Computed values

Task: estimate the DFT-r2SCAN result for the Pd₂Ni₃ (001) surface in No. 12 (film thickness 10.9 Å).
Answer: density of states within about 0.2 eV of the Fermi level 1.056 states/eV per atom, spin polarisation near the Fermi level -72.93 % and largest spin moment on one atom 0.986 μB

Task: estimate the WC result for the (110) surface of PtNiSi2 in P4mm (4.6 Å film).
Answer: density of states within about 0.2 eV of the Fermi level 0.236 states/eV per atom

Task: estimate the DFT-PBEsol result for Nb₂Mn in No. 164.
Answer: density of states within about 0.2 eV of the Fermi level 0.774 states/eV per atom and mean Fermi velocity 4.700 10⁵ m/s

Task: estimate the RPBE result for a (100) slab of IrCo₂Ni (thickness ≈ 10 Å, indexed as {100} in the underlying tetragonal cell, Rh substituted for the outermost Co).
Answer: density of states within about 0.2 eV of the Fermi level 1.256 states/eV per atom, spin polarisation near the Fermi level -31.95 % and largest spin moment on one atom 1.829 μB

Q: What does DFT (LDA) give for the CrWB₂ (010) surface in No. 38 (film thickness 6.1 Å) (remark: doubtful)?
A: The density of states within about 0.2 eV of the Fermi level is 0.726 states/eV per atom.

Q: What does rev-vdW-DF2 give for NbTi in No. 65?
A: The density of states within about 0.2 eV of the Fermi level is 1.665 states/eV per atom and the mean Fermi velocity is 3.682 10⁵ m/s.

Q: What does optB88-vdW give for rock-salt ZrN in Fm-3m?
A: The density of states within about 0.2 eV of the Fermi level is 0.328 states/eV per atom and the mean Fermi velocity is 10.29 10⁵ m/s.

Q: What does DFT-r2SCAN give for the TiIrSi₂ (010) surface in No. 26 (film thickness 9.3 Å)?
A: The density of states within about 0.2 eV of the Fermi level is 0.609 states/eV per atom.

Q: What does r2SCAN+D3(BJ) give for the hcp Ag (0001) surface (film thickness 11.8 Å)?
A: The density of states within about 0.2 eV of the Fermi level is 0.274 states/eV per atom.

Task: estimate the DFT-PBEsol result for the NbSi₃C₄ (112̄0) surface in No. 160 (film thickness 7.8 Å).
Answer: density of states within about 0.2 eV of the Fermi level 0.208 states/eV per atom

Task: estimate the DFT-PBEsol result for the PdNiSi (112̄0) surface in No. 156 (film thickness 5.9 Å).
Answer: density of states within about 0.2 eV of the Fermi level 0.559 states/eV per atom

Task: estimate the DFT (LDA) result for the NiZnGaBi (112̄0) surface in No. 156 (film thickness 8.1 Å).
Answer: density of states within about 0.2 eV of the Fermi level 0.496 states/eV per atom